First-principles data

According to RPBE on rescaled r2SCAN geometries, a free-standing 1.18 nm thick (111) film of Mo (Im-3m) (13 atomic layers, with 5.8 N atoms/nm² adsorbed in an ordered layer on the top face) (remark: not checked against measurements) has an adsorption energy per N atom (against ½ N2, negative if bound, without zero-point energy) of -1.19 eV.